{"formula": "C₆Br₄S₄", "sg": "P2₁/c", "xc": "r2SCAN+D3(BJ)", "remark": "without LO-TO splitting", "highest Γ-point phonon frequency [cm-1]": 1591}
{"formula": "scheelite-type ZrGeO₄", "case": "[100], [001] shear strain component = +2.25%", "xc": "r2SCANh", "computed band gap [eV]": 5.56}